Calculated properties

Ba2Mn(PO4)2 [P21/c] by r2SCAN+U => electrons per atom (filled shells, Ba 5p) 5.9, band centre from the valence band top (filled shells, Ba 5p) -11.38 eV, electrons per atom (filled shells, Mn 3d) 5.2, band centre from the valence band top (filled shells, Mn 3d) -2.06 eV, electrons per atom (filled shells, P 3p) 1.1, band centre from the valence band top (filled shells, P 3p) -5.75 eV
orthorhombic Ga₃Au₂Mg₃ [No. 63] by r²SCAN => electrons per atom (filled shells, Au 5d) 9.6, band centre from the Fermi level (filled shells, Au 5d) -5.61 eV, electrons per atom (filled shells, Ga 4s) 1.5, band centre from the Fermi level (filled shells, Ga 4s) -6.56 eV, electrons per atom (filled shells, Ga 4p) 2.9, band centre from the Fermi level (filled shells, Ga 4p) -3.24 eV
tetragonal In₂Au₉Cu [No. 123] by r²SCAN => interband ε2 (0.5 eV) 74, interband ε2 (0.75 eV) 24, interband ε2 (1 eV) 11, interband ε2 (1.25 eV) 6.3, interband ε2 (1.5 eV) 5.5, interband ε2 (2 eV) 7.9
monoclinic AgNiC₂O₆ [No. 15] by r2SCAN+U => elastic constant (C46) 10.1 GPa
orthorhombic Cs₂BO₃H [No. 62] by r²SCAN => mean electron mass 0.51 m_e
orthorhombic Cr₃V [No. 71] by r²SCAN => reflectance (450 nm) 56 %, reflectance (550 nm) 57 %, reflectance (633 nm) 56 %, reflectance (650 nm) 56 %
orthorhombic BeCuRbSe₂ [No. 67] by HSE => calculated least direct gap 2.97 eV, calculated band gap with spin-orbit coupling 2.85 eV
orthorhombic CrYB₄ [No. 55] by r²SCAN => plasma frequency 0.73 eV, rms Fermi velocity 2.34 ×10⁵ m/s, resistivity times mean free path 222 ×10⁻¹⁶ Ω m², lowest plasma frequency 0.63 eV, highest plasma frequency 0.78 eV, resistivity times mean free path along best axis 192 ×10⁻¹⁶ Ω m²
monoclinic Sn₂InNaBr₈ [No. 10] by r2SCAN+rVV10 => mean Bader basin volume (Na) 9.6 Å³, mean Bader basin volume (In) 15.4 Å³, mean Bader basin volume (Sn) 23.6 Å³, mean Bader basin volume (Br) 38.6 Å³
hexagonal Ni₃Mg₂Si [No. 194] by r²SCAN => unscreened plasma energy of free electrons 3.71 eV, least unscreened plasma energy over polarisations 2.97 eV, lowest plasmon 17.13 eV, plasmonic quality −ε1/ε2 at 633 nm 0.52, sunlight absorbed by an opaque piece 36 %, daylight through a 10 nm film 33 %
ReO3-type FeF₃ [No. 221] by r2SCAN+U shifted to the HSE06 gap => onset of direct absorption at 10 per μm 5.65 eV, direct absorption at 589 nm 0.00 per μm, efficiency of an ideal solar cell 0.5 μm thick by direct absorption 0.0 %
Y2ZnO4 [C2/m] by r2SCAN shifted to the HSE06 gap => refractive index at 589 nm (nearly perpendicular to the bc plane) 1.90, refractive index at 589 nm (along b) 1.92, refractive index at 589 nm (at 8° from c) 1.94